Calculated properties

W(110) (clean surface), reaction [S]* + Hf(OtBu)4 → OtBu* + [S]Hf(OtBu)3* (Hf(OtBu)4 = tetrakis(tert-butoxo)hafnium) at a full inhibitor layer of butanethiol (bound by BuSH → C4H9* + S* + ½ H2; 2.7 per nm²), 1.48 nm² supercell, gas pressure 10 Pa by transition-state theory on rev-vdW-DF2//r2SCAN+rVV10 (remark: not checked against measurements; with estimated vibrations) -> lg(k/s⁻¹) for the reaction starting from the adsorbed state, 250 °C -16.4
a-SiO₂ with a surface OH coverage of 4.1 per nm², reaction O-[C3H9Si]* + MoO2Cl2 → O-MoOCl2(O[C3H9Si])* at a full inhibitor layer of (diethylamino)trimethylsilane (bound by SiMe3(NEt2) + H* → SiC3H9* + C4H11N; 2.8 per nm²), 1.45 nm² supercell, gas pressure 10 Pa by transition-state theory on rev-vdW-DF2//r2SCAN+rVV10 (remark: not checked against measurements; one patch of a glass that a learned potential made; the slab has a lower form; with estimated vibrations) -> lg(k/s⁻¹) for the reaction starting from the adsorbed state, 400 °C 0.4
Cu(111) (clean surface), reaction [C2H3O2]* + MoCl5 → Cl* + [C2H3O2]MoCl4* at a full inhibitor layer of acetic acid (bound by AcOH → C2H3O2* + ½ H2; 6.7 per nm²), 1.48 nm² supercell, gas pressure 10 Pa by transition-state theory on optB88-vdW//r2SCAN+rVV10 (remark: not checked against measurements; a higher saddle may lie on the way; an unconfirmed saddle; the adsorbed precursor is ionized, so this holds only at about one per cell; with estimated vibrations) -> lg(k/s⁻¹) for the reaction starting from the adsorbed state, 400 °C 3.4
bare Mo(110), reaction Hf(NMe2)4 → C8H23HfN4* + H* (by C-H scission; Hf(NMe2)4 = tetrakis(dimethylamido)hafnium) at a full inhibitor layer of butylphosphonic acid (bound by BuPO3H2 → PC4H10O3* + ½ H2; 5.9 per nm²), 1.54 nm² cell, gas at 10 Pa by transition-state theory on optB88-vdW//r2SCAN+rVV10 (remark: not checked against measurements; a surface atom is drawn up, over an unknown barrier; from a constrained structure, not a true saddle; its electronic state is in doubt; the inhibitors move aside, over an unknown barrier; with estimated vibrations) -> lg(k/s⁻¹) for the reaction starting from the adsorbed state, 250 °C -84.5
amorphous Si₃N₄ with 4.3×10¹⁴ cm⁻² NH₂ and 4.3×10¹⁴ cm⁻² NH, reaction [C2H3O2]* + Hf(OiPr)4 → OiPr* + [C2H3O2]Hf(OiPr)3 (Hf(OiPr)4 = tetraisopropoxohafnium) at a full inhibitor layer of acetic acid (bound by AcOH + NH2* → C2H3O2* + NH3; 4.3 per nm²), less one molecule per cell,, 1.16 nm² supercell, gas pressure 10 Pa by transition-state theory on ωB97M-V//r2SCAN+rVV10 (remark: not checked against measurements; crowded by its periodic images; from a constrained structure, not a true saddle; its edge-sharing tetrahedra may be unusually reactive; one patch of a glass that a learned potential made; the slab has a lower form; with estimated vibrations) -> lg(k/s⁻¹) for the reaction starting from the adsorbed state, 250 °C -5.9
pristine amorphous Al₂O₃, reaction Hf(NMe2)4 → Hf(NMe2)3* + NMe2* (Hf(NMe2)4 = tetrakis(dimethylamido)hafnium) at a full inhibitor layer of (dimethylamino)trimethylsilane (bound by SiMe3(NMe2) → SiC4H12N* + CH3*; 0.9 per nm²), 1.11 nm² supercell, gas pressure 10 Pa by transition-state theory on HSE06-D3(BJ)//r2SCAN+rVV10 (remark: not checked against measurements; an unconfirmed saddle; one patch of a glass that a learned potential made; with estimated vibrations) -> lg(k/s⁻¹) for the reaction starting from the adsorbed state, 250 °C -5.6
Ru(0001) (clean surface), reaction HfI4 → HfI3* + I* at a full inhibitor layer of butanethiol (bound by BuSH → C4H9S* + ½ H2; 5.7 per nm²), less one molecule per cell,, 1.57 nm² supercell, gas pressure 10 Pa by transition-state theory on optB88-vdW//r2SCAN+rVV10 (remark: not checked against measurements; from a constrained structure, not a true saddle; the top may be a constrained point on the way into the layer; with estimated vibrations) -> lg(k/s⁻¹) for the reaction starting from the adsorbed state, 250 °C -20.5
a-HfO₂ with a surface OH coverage of 6.7 per nm², reaction O-H* + Ru(tmm)(CO)3 → O-Ru(CO)3(tmm·H)* (Ru(tmm)(CO)3 = tricarbonyl(trimethylenemethane)ruthenium) at a full inhibitor layer of aniline (bound by aniline + OH* → C6H6N* + H2O; 4.2 per nm²), 1.19 nm² supercell, gas pressure 10 Pa by transition-state theory on optB88-vdW//r2SCAN+rVV10 (remark: not checked against measurements; from a constrained structure, not a true saddle; one patch of a glass that a learned potential made; with estimated vibrations) -> lg(k/s⁻¹) for the reaction starting from the adsorbed state, 250 °C -30.6
H-terminated 4H-SiC(0001) (one H per surface Si atom), reaction Si-H* + MoO2Cl2 → Si-Cl* + MoHO2Cl, 0.98 nm² supercell, gas pressure 10 Pa by transition-state theory on ωB97M-V//r2SCAN+rVV10 (remark: r2SCAN+rVV10 missed its lab check on sticking probabilities; on the hexagonally stacked one of this polytype's two terraces; with estimated vibrations) -> lg(k/s⁻¹) for the reaction starting from the adsorbed state, 250 °C -4.0
native oxide of molybdenum, modeled as amorphous MoO₃ with 4.1 OH per nm², reaction Ru(dmpd)2 → Ru(dmpd)* + dmpd* (Ru(dmpd)2 = bis(2,4-dimethylpentadienyl)ruthenium), 1.46 nm² supercell, gas pressure 10 Pa by transition-state theory on rev-vdW-DF2//r2SCAN+rVV10 (remark: this method missed its lab check on sticking probabilities; a structure isn't fully relaxed; from a constrained structure, not a true saddle; includes a surface proton's move; its electronic state is in doubt; one patch of a glass that a learned potential made; with estimated vibrations) -> lg(k/s⁻¹) for the reaction starting from the adsorbed state, 250 °C -10.3
clean TiN(100), reaction Ru(dmbd)(CO)3 → Ru(CO)3* + dmbd* (Ru(dmbd)(CO)3 = tricarbonyl(2,3-dimethylbutadiene)ruthenium) at a full inhibitor layer of butylphosphonic acid (bound by BuPO3H2 → PC4H10O3* + ½ H2; 5.6 per nm²), 1.78 nm² supercell, gas pressure 10 Pa by transition-state theory on rev-vdW-DF2//r2SCAN+rVV10 (remark: not checked against measurements; a structure isn't fully relaxed; a surface atom is drawn up, over an unknown barrier; from a constrained structure, not a true saddle; its electronic state is in doubt; the inhibitors move aside, over an unknown barrier; with estimated vibrations) -> lg(k/s⁻¹) for the reaction starting from the adsorbed state, 250 °C -83.5
amorphous Si₂N₂O slab bearing NH₂ (1.7 nm⁻²), OH (3.4 nm⁻²) and NH (3.4 nm⁻²), reaction N-H* + SiH4 → N-SiH3* + H2, 1.18 nm² supercell, gas pressure 10 Pa by transition-state theory on ωB97M-V//r2SCAN+rVV10 (remark: r2SCAN+rVV10 missed its lab check on sticking probabilities; its edge-sharing tetrahedra may be unusually reactive; one patch of a glass that a learned potential made; the slab has a lower form; with estimated vibrations) -> lg(k/s⁻¹) for the reaction starting from the adsorbed state, 250 °C -4.3
2×1-reconstructed Ge(100) with both atoms of each dimer terminated by one H apiece, reaction Ge-H* + BCl3 → Ge-BCl2* + HCl, 1.28 nm² supercell, gas pressure 10 Pa by transition-state theory on ωB97M-V//r2SCAN+rVV10 (remark: r2SCAN+rVV10 missed its lab check on sticking probabilities; with estimated vibrations) -> lg(k/s⁻¹) for the reaction starting from the adsorbed state, 250 °C -2.1
a-Ta₂O₅ with a surface OH coverage of 4.7 per nm², reaction Ru(tmm)(CO)3 → Ru(tmm)(CO)2* + CO (Ru(tmm)(CO)3 = tricarbonyl(trimethylenemethane)ruthenium) at a full inhibitor layer of bis(dimethylamino)dimethylsilane (bound by SiMe2(NMe2)2 + H* → SiC4H12N* + C2H7N; 3.1 per nm²), 1.27 nm² supercell, gas pressure 10 Pa by transition-state theory on HSE06-D3(BJ)//r2SCAN+rVV10 (remark: not checked against measurements; from a constrained structure, not a true saddle; one patch of a glass that a learned potential made; the slab has a lower form; with estimated vibrations) -> lg(k/s⁻¹) for the reaction starting from the adsorbed state, 250 °C -30.7
Cu₂O(100) model of the Cu native oxide, with 5.6 bridging OH sites per nm², reaction Ru(C6H6)(chd) → Ru(C6H6)* + chd (Ru(C6H6)(chd) = (benzene)(1,3-cyclohexadiene)ruthenium), 1.43 nm² supercell, gas pressure 10 Pa by transition-state theory on optB88-vdW//r2SCAN+rVV10 (remark: r2SCAN+rVV10 missed its lab check on sticking probabilities; a lower path may exist; from a constrained structure, not a true saddle; with estimated vibrations) -> lg(k/s⁻¹) for the reaction starting from the adsorbed state, 250 °C -13.1
a-TiO₂ with a surface OH coverage of 4.1 per nm², reaction RuCp2 → Ru(C5H5)* + C5H5* (RuCp2 = bis(cyclopentadienyl)ruthenium), 1.46 nm² supercell, gas pressure 10 Pa by transition-state theory on rev-vdW-DF2//r2SCAN+rVV10 (remark: this method missed its lab check on sticking probabilities; a higher saddle may lie on the way; one patch of a glass that a learned potential made; the saddle covers only part of the step; with estimated vibrations) -> lg(k/s⁻¹) for the reaction starting from the adsorbed state, 250 °C -11.5